DFT results

Ca2Cu3, (10-10) surface slab, ~11 Å thick, outermost Ca replaced by Eu | r²SCAN (remark: doubtful) | density of states within about 0.2 eV of the Fermi level: 0.535 states/eV per atom